n = 3 Ruddlesden-Popper Ca4Ti3O10: theory against experiment

Formation energy. Calculations give -3.444 eV/atom with r²SCAN+U+rVV10, -3.478 eV/atom with r²SCAN+rVV10, -3.24 eV/atom with HSE06 hybrid DFT, -3.415 eV/atom with r2SCAN meta-GGA and -3.429 eV/atom with r²SCAN+U. Experiment gives -5664.7 kJ/mol, or -3.4536 eV/atom (formation enthalpy, 298 K) and -5671.7 kJ/mol, or -3.4578 eV/atom (formation enthalpy, 298 K).